Simulation summary

CsFeMo2O8 (space group P-3), neutral Cs interstitial, 36-atom cell, from the pure elements | r2SCAN (remark: not the ground state) | formation energy -1.48 eV
Hf3TaN4 (space group Pmm2), neutral vacant Ta site, 32-atom cell, from the pure elements | PBEsol | formation energy 2.47 eV
CaAuBi (space group R-3m), neutral vacant Bi site, 24-atom cell, from the pure elements | PBEsol | formation energy 1.65 eV
Ti3Te5 (space group P-1), neutral vacant Ti site (site 4 of 4), 32-atom cell, Te-rich | PET-OMAD-S (machine-learned potential) | formation energy 0.42 eV
Y2Fe3Al (space group R-3m), neutral Fe-on-Al antisite, 24-atom cell, from the pure elements | r2SCAN | formation energy 0.74 eV
Ga3Al2P2As3 (space group Cm), neutral antisite Al on the As sublattice (next to 3 Al and 1 Ga), 30-atom cell, from the pure elements | r2SCAN+D4 | formation energy 4.01 eV
MgLa3O (space group Pm-3m), neutral antisite Mg on the La sublattice, 40-atom cell, from the pure elements | HSE06 (remark: doubtful: it includes the strain energy of another functional's geometry) | formation energy 0.88 eV
CaPd2Sn (space group P63/mmc), neutral Ca interstitial, 32-atom cell, from the pure elements | r2SCAN+rVV10 | formation energy 0.32 eV